Calculated properties

LAK + Boltzmann transport with a constant relaxation time run on HfIrGe (#62), r2SCAN structure, axes b < a < c (remark: the same calculation in r2SCAN missed its lab check on Hall coefficients for a constant mean free path; the mean Hall coefficient's sign depends on the scattering that is assumed) finished: 295 K ordinary Hall coeff. (low field, B along a, − for electrons, + for holes) = 0.140 ×10⁻¹⁰ m³/C, ordinary Hall effect (OHE) coefficient in a weak b-axis magnetic field at 295 K (negative for electrons) = 0.755 ×10⁻¹⁰ m³/C, RH (ordinary, B → 0, B ∥ c, T = 295 K, negative if electron-like) = 0.388 ×10⁻¹⁰ m³/C, ordinary RH at 295 K (low-field limit, directional average, negative if electron-like) = 0.428 ×10⁻¹⁰ m³/C
ωB97M-V/C-PCM//B3LYP-D4 run on Si–C bond cleavage by HF in the low-k organosilicate cluster model SiF3-CH3 in aqueous solution, 3 further explicit waters, etchant at 1 mol/L, associative path (remark: this method missed its lab check; the change with temperature is unreliable) finished: common logarithm of the transition-state theory (TST) rate per bond per second in 1 molar etchant at 80 °C = -10.6
harmonic transition-state theory on r²SCAN+rVV10//rev-vdW-DF2 run on the reaction SiF2N(CH3)2* → N(CH3)2* + SiF2* on Ni/Si-terminated NiSi(111) (remark: the same calculation in rev-vdW-DF2 missed its lab check on barriers) finished: decadic logarithm of the forward rate coefficient in s⁻¹ at 200 °C = 4.2, decadic logarithm of the forward rate coefficient in s⁻¹ at 300 °C = 5.8, decadic logarithm of the forward rate coefficient in s⁻¹ at 400 °C = 6.9, log₁₀(k_−1/s⁻¹), reverse step, per site with θ = 1 for each reacting adsorbate, T = 300 °C = 6.2
r²SCAN + spin-orbit coupling + Boltzmann transport with a constant mean free path run on Ti2Cd (#139), r2SCAN structure (remark: the same calculation in r2SCAN missed its lab check) finished: apparent carrier density 1/(e·abs(⟨RH⟩)) at 295 K = 2.04 ×10²² cm⁻³, Hall mobility at 295 K divided by the mean free path in nm = 1.56 cm2/V·s
PBE0-D3(BJ)//ωB97X-D3(BJ) run on gas-phase dissociative ionization e⁻ + (SiMeCl2)2 → CH3SiCl2SiCl2CH2⁺ (rearranged) + H + 2 e⁻, parent molecule: 1,1,2,2-tetrachloro-1,2-dimethyldisilane (remark: not checked against measurements) finished: thermochemical reaction threshold ΔE(0 K) = 10.02 eV
transition-state theory on r²SCAN+rVV10 with PBEsol's prefactor run on isolated Ru adatom at the A-type step (square microfacet) of Ru(0001), with every third edge site occupied by Zn (remark: this method missed its lab check on barriers; the adatom is metastable, as it's lower once it enters or rearranges the surface; the slab's magnetism may be an artefact; the added element's arrangement is assumed) finished: hop-over (roll-over) step-descent rate per path at 25 °C = 0.0065 s⁻¹, hop-over (roll-over) step-descent rate per path at 100 °C = 5.6 s⁻¹, hop-over (roll-over) step-descent rate per path at 250 °C = 12000 s⁻¹, hop-over (roll-over) step-descent rate per path at 400 °C = 870000 s⁻¹
r2SCAN run on cubic yttrium oxide, Cl_{i} (remark: the guest may have taken a host atom's site) finished: Bader charge on Cl for defect charge state q = +1 = -0.78 e, Bader charge on Cl for defect charge state q = -1 = -0.80 e
r²SCAN + T-matrix and Boltzmann transport run on zinc-blende boron arsenide, Ni_{B}, charge -1, 2 unpaired electrons, no free-carrier scattering, 1e20 defects/cm³ (remark: this method missed its lab check on dopants that give free carriers; leaves out scattering by the defect's spin or reorientation) finished: phonon heat conductivity at a temperature of 200 K = 98.5 W/(m·K), phonon heat conductivity at a temperature of 400 K = 83.9 W/(m·K), phonon heat conductivity at a temperature of 600 K = 73.2 W/(m·K)
ωB97M-V//ωB97X-D3(BJ) run on protolytic elimination of CH3CHCH2 from Rh(CH2CHCH2)3 + HCOOH to form Rh(CH2CHCH2)2(HCOO) in the gas phase finished: transmission coefficient κ (Eckart tunneling, highest TS, 100 °C) = 3.4, transmission coefficient κ (Eckart tunneling, highest TS, 200 °C) = 2, transmission coefficient κ (Eckart tunneling, highest TS, 300 °C) = 1.6, transmission coefficient κ (Eckart tunneling, highest TS, 400 °C) = 1.4
optB88-vdW//rev-vdW-DF2 run on Si3H8(ads) → SiH3SiH2(ads) + SiH3(ads) on TaSi2(10-12) (Si termination, Cl precoverage 9.2 nm⁻²), 1.53 nm² cell (remark: not checked against measurements; the surface itself rearranges; it may split as it lands; the layer rearranges into a higher form than its reference, and a lower one may exist; may include a further rebuilding of the surface; the layer is metastable) finished: reaction energy with each species adsorbed separately = 1.62 eV
transition-state theory on optB88-vdW//r²SCAN+rVV10 run on NH2/NH-terminated amorphous Si3N4 (4.3 NH2/nm², 4.3 NH/nm²), bis(dimethylamino)dimethylsilane adsorbed, 1.16 nm² cell, gas at 10 Pa (remark: not checked against measurements; one patch of a glass that a learned potential made; the slab has a lower form) finished: log10 θ_mol,eq (fractional, non-reactive) at 250 °C = -6.1
rev-vdW-DF2//r²SCAN+rVV10 run on hydroxylated hexagonal La2O3(0001), with 10.0 OH per nm², reaction O-H* + O-Hf(NEtMe)3* → (O)2Hf(NEtMe)2* + HNEtMe (later ligand exchange; following O-H* + Hf(NEtMe)4 → O-Hf(NEtMe)3* + HNEtMe; the grafted Hf is bonded to one O and one OH of the surface), 1.20 nm² cell (remark: not checked against measurements) finished: energy of reaction to the separated products = 0.22 eV, reaction energy to the separated products at the best site found = 0.15 eV, ΔE_rxn (adsorbed products, before desorption) = -0.46 eV, energy of desorption of the gaseous product = 0.69 eV